Simulation summary

r²SCAN+rVV10 run on SnNaSbTe3 [C2/m] finished: bulk modulus = 38 GPa